Relaxed structures from a DFT study of these cases, among others:
- the reaction 1/2 Br2(g) → Br(surface) on initially bare 4H-SiC(11-20), after adsorbing 1.9 Br per nm²
- the reaction Br(g) → Br(surface) on initially bare 4H-SiC(11-20), after adsorbing 1.9 Br per nm²
- the reaction HBr(g) → Br(surface) + 1/2 H2(g) on initially bare 4H-SiC(11-20), after adsorbing 1.9 Br per nm²
- the removal of one surface atom as SiBr(g) on initially bare 4H-SiC(11-20), after adsorbing 1.9 Br per nm²
- the removal of one surface atom as Si(g) on bare 4H-SiC(11-20)
- the reaction 1/2 Br2(g) → Br(surface) on initially bare 4H-SiC(11-20), after adsorbing 3.7 Br per nm²
- the reaction Br(g) → Br(surface) on initially bare 4H-SiC(11-20), after adsorbing 3.7 Br per nm²
- the reaction HBr(g) → Br(surface) + 1/2 H2(g) on initially bare 4H-SiC(11-20), after adsorbing 3.7 Br per nm²

They can include metastable forms and reference structures, such as a clean host or a free molecule. Learned potentials proposed many of the starting structures, and made any amorphous part.

The surface at one coverage (Br16C56Si56), relaxed in r2SCAN+rVV10 with the first 48 atoms held:
128
Lattice="10.6518 0 0 0 10.0683 0 0 0 29" pbc="T T F"
C 5.323 3.176 2
C 10.648 3.176 2
C 0.009 8.21 2
C 5.334 8.21 2
C 3.58 0.685 2.093
C 8.906 0.686 2.093
C 1.751 5.72 2.093
C 7.077 5.72 2.093
Si 0.177 4.915 2.233
Si 5.503 4.915 2.233
Si 5.154 9.95 2.233
Si 10.48 9.95 2.233
Si 3.742 2.418 2.278
Si 9.068 2.418 2.278
Si 1.589 7.452 2.278
Si 6.915 7.453 2.278
Si 2.654 0.008 3.533
Si 7.98 0.009 3.532
C 0.896 0.635 3.545
C 6.222 0.635 3.545
Si 0.884 2.519 3.497
Si 6.21 2.519 3.497
Si 2.677 5.043 3.533
Si 8.003 5.043 3.533
C 4.435 5.669 3.545
C 9.761 5.669 3.545
Si 4.447 7.553 3.497
Si 9.773 7.553 3.497
C 2.646 3.164 3.559
C 7.971 3.164 3.558
C 2.685 8.198 3.559
C 8.011 8.198 3.559
C 3.536 0.614 5.109
C 8.862 0.615 5.109
Si 3.553 2.506 5.117
Si 8.879 2.507 5.117
C 0.009 3.133 5.095
C 5.335 3.133 5.095
Si 0.018 5.021 5.114
Si 5.344 5.021 5.114
C 1.795 5.648 5.109
C 7.121 5.649 5.109
Si 1.778 7.54 5.117
Si 7.104 7.542 5.118
C 5.322 8.167 5.095
C 10.648 8.167 5.095
Si 5.313 10.055 5.114
Si 10.639 10.055 5.114
Si 0.892 2.518 6.624
Si 6.205 2.514 6.634
C 2.671 3.136 6.63
Si 2.681 5.032 6.638
Si 8.006 5.033 6.642
C 4.456 5.648 6.611
C 9.778 5.645 6.615
Si 4.454 7.537 6.646
Si 9.778 7.535 6.634
Si 7.971 10.051 6.633
C 0.879 0.622 6.656
C 6.2 0.62 6.661
C 7.983 3.138 6.666
C 2.676 8.18 6.658
C 7.998 8.169 6.654
Si 2.661 10.061 6.663
C 3.528 0.612 8.24
C 8.854 0.612 8.198
Si 3.549 2.512 8.203
Si 8.878 2.494 8.192
C 10.619 3.145 8.173
C 5.326 3.15 8.166
Si 5.316 5.053 8.202
Si 10.647 5.053 8.2
C 7.1 5.633 8.205
C 1.766 5.671 8.197
Si 1.779 7.55 8.188
Si 7.095 7.528 8.188
C 0.003 8.177 8.174
C 5.337 8.179 8.181
Si 5.294 10.043 8.201
Si 10.638 10.038 8.182
Si 1.028 2.514 9.54
Si 2.856 4.926 9.525
C 2.653 3.157 9.629
Si 8.147 4.997 9.605
C 4.418 5.719 9.594
C 9.758 5.678 9.627
Si 7.883 10.018 9.635
Si 6.176 2.513 9.671
Si 9.781 7.474 9.723
C 7.996 8.168 9.726
Si 2.631 0.047 9.803
C 6.147 0.648 9.783
C 0.86 0.669 9.754
C 7.972 3.12 9.805
Si 4.486 7.504 9.763
C 2.715 8.218 9.766
Si 1.648 7.674 11.121
C 0.018 8.186 11.171
C 5.321 8.223 11.236
Si 10.625 9.961 11.199
C 8.794 0.534 11.252
Si 7.02 7.825 11.263
Si 5.24 10.003 11.346
Si 8.626 2.405 11.395
C 3.423 0.528 11.472
Br 5.229 3.239 11.522
Br 0.093 3.237 11.6
Br 2.073 5.581 11.835
Br 7.306 5.64 11.791
C 8.399 9.69 12.201
C 3.15 0.938 12.675
C 8.063 8.587 12.73
Br 0.197 0.353 13.403
Br 5.992 0.571 13.38
Br 8.171 3.02 13.484
Br 2.918 7.949 13.767
C 3.058 1.192 13.983
Br 4.25 4.446 14.336
Si 8.307 7.945 14.445
Br 10.137 6.751 14.528
Si 2.962 2.773 14.95
Br 0.892 3.552 15.043
Br 6.652 6.63 15.023
Si 2.986 9.75 15.093
Br 8.381 9.589 15.901
Br 4.726 9.331 16.38
Br 1.286 9.686 16.502
Br 3.543 2.487 17.063

The surface at one coverage (Br20C56Si56), relaxed in r2SCAN+rVV10 with the first 48 atoms held:
132
Lattice="10.6518 0 0 0 10.0683 0 0 0 29" pbc="T T F"
C 5.323 3.176 2
C 10.648 3.176 2
C 0.009 8.21 2
C 5.334 8.21 2
C 3.58 0.685 2.093
C 8.906 0.686 2.093
C 1.751 5.72 2.093
C 7.077 5.72 2.093
Si 0.177 4.915 2.233
Si 5.503 4.915 2.233
Si 5.154 9.95 2.233
Si 10.48 9.95 2.233
Si 3.742 2.418 2.278
Si 9.068 2.418 2.278
Si 1.589 7.452 2.278
Si 6.915 7.453 2.278
Si 2.654 0.008 3.533
Si 7.98 0.009 3.532
C 0.896 0.635 3.545
C 6.222 0.635 3.545
Si 0.884 2.519 3.497
Si 6.21 2.519 3.497
Si 2.677 5.043 3.533
Si 8.003 5.043 3.533
C 4.435 5.669 3.545
C 9.761 5.669 3.545
Si 4.447 7.553 3.497
Si 9.773 7.553 3.497
C 2.646 3.164 3.559
C 7.971 3.164 3.558
C 2.685 8.198 3.559
C 8.011 8.198 3.559
C 3.536 0.614 5.109
C 8.862 0.615 5.109
Si 3.553 2.506 5.117
Si 8.879 2.507 5.117
C 0.009 3.133 5.095
C 5.335 3.133 5.095
Si 0.018 5.021 5.114
Si 5.344 5.021 5.114
C 1.795 5.648 5.109
C 7.121 5.649 5.109
Si 1.778 7.54 5.117
Si 7.104 7.542 5.118
C 5.322 8.167 5.095
C 10.648 8.167 5.095
Si 5.313 10.055 5.114
Si 10.639 10.055 5.114
C 6.202 0.624 6.647
Si 0.892 2.501 6.628
Si 6.202 2.515 6.628
Si 8.007 5.029 6.638
C 9.778 5.64 6.613
C 4.46 5.657 6.611
C 2.672 8.178 6.619
Si 2.661 10.058 6.65
Si 7.973 10.065 6.628
C 0.877 0.613 6.67
C 2.659 3.148 6.661
C 7.986 3.143 6.664
Si 2.684 5.043 6.651
Si 4.433 7.547 6.655
Si 9.792 7.53 6.665
C 8.004 8.175 6.668
Si 6.976 7.468 8.04
C 8.864 0.614 8.147
C 3.522 0.635 8.194
Si 3.541 2.506 8.2
Si 8.889 2.508 8.188
C 0 3.133 8.186
C 5.299 3.174 8.162
Si 0.042 5.041 8.158
Si 5.296 5.079 8.216
C 1.79 5.649 8.185
C 7.11 5.636 8.194
Si 1.858 7.557 8.209
C 0.052 8.191 8.205
C 5.314 8.196 8.238
Si 5.287 10.062 8.183
Si 10.647 10.054 8.236
Si 0.93 2.48 9.638
Si 6.219 2.545 9.6
C 4.419 5.723 9.604
C 9.802 5.682 9.567
Si 7.962 0.324 9.716
C 6.154 0.691 9.726
Si 8.144 5.035 9.667
Si 2.776 5.088 9.698
C 2.665 8.196 9.665
Si 2.62 9.98 9.725
C 0.853 0.624 9.847
C 2.639 3.169 9.785
C 7.966 3.157 9.768
Si 10.254 7.348 9.791
Si 4.377 7.504 9.911
Br 7.887 8.128 10.133
C 3.539 0.639 11.189
C 8.847 0.739 11.152
Si 5.283 10.018 11.273
Si 10.471 0.11 11.409
Si 8.604 2.442 11.431
Si 3.301 2.45 11.384
C 5.216 8.233 11.417
Br 5.323 3.509 11.512
C 10.544 8.255 11.453
Br 0.046 3.433 11.597
Br 7.561 5.558 11.729
Br 2.108 5.774 11.745
C 10.575 7.898 12.67
Br 2.741 9.808 12.721
C 2.784 2.921 13.079
Si 5.544 7.752 13.114
Br 6.007 0.867 13.15
C 8.145 2.898 13.151
Br 7.711 8.146 13.617
Br 10.581 0.617 13.655
Br 5.086 5.668 13.778
Br 9.909 5.266 14.181
C 2.67 3.161 14.274
C 8.07 2.912 14.372
Si 0.068 7.267 14.418
Br 2.17 7.237 14.902
Br 4.898 8.632 15.165
Si 2.67 3.269 16.099
Si 7.983 2.668 16.167
Br 9.795 8.199 16.174
Br 6.302 1.368 16.657
Br 2.637 1.17 16.764
Br 4.436 4.317 16.841
Br 9.74 1.567 16.87
Br 1.039 4.392 17.041
Br 7.892 4.611 17.194
